Computed values

Sc2NiIn2Sn4 in Cmmm by PET-OMat-S (machine-learned potential) (remark: without LO-TO splitting) -> highest-frequency Γ mode without LO–TO splitting 205 cm^-1
Pt2PdCu3 in P4/mmm, (110) surface, 7.7 Å film by LDA (remark: doubtful) -> near-Fermi-level density of states (DOS, window half-width ≈ 0.2 eV) 1.101 states/eV per atom
Sc2IrPt3 in R-3m by HSE06 -> formation energy from the elements -0.99 eV/atom
Y2Zn6Ge3 (10-10) in P-62m, 19.4-Å-thick slab by SG4 (remark: doubtful: it includes the strain energy of another functional's geometry) -> surface energy 1.21 J m-2
YGaF6 (001) in Fm-3m, 4.1-Å-thick slab by r2SCAN -> ionisation energy 8.52 eV
Nb6WRh in Pm-3, neutral W vacancy, 32-atom cell, from the pure elements by WC (remark: doubtful: it includes the strain energy of another functional's geometry) -> formation enthalpy 3.03 eV
Ba2Ag4BiAs3 in P-4m2, neutral native silver interstitial (Ag_i), pure-element reservoirs, 30-atom supercell by LDA (remark: doubtful: it includes the strain energy of another functional's geometry) -> formation enthalpy 1.06 eV
Lu2Pt (010) in Pnma, 4.6-Å-thick slab by r2SCAN -> near-Fermi-level density of states (DOS, window half-width ≈ 0.4 eV) 0.554 states/eV per atom
Ta3Nb5Pb in Imm2 by SevenNet-0 (machine-learned potential) -> formation energy from the elements 0.08 eV/atom
SrCa2Te3 in Immm by HSE03 -> calculated Eg^dir 2.880 eV
Ca2AlSi in Amm2, (010) surface, 6.6 Å film by r2SCAN -> WF 3.41 eV
ZnInPS in R3m by PBEsol -> lowest zone-center optical phonon frequency (negative if imaginary) 58.04 cm^-1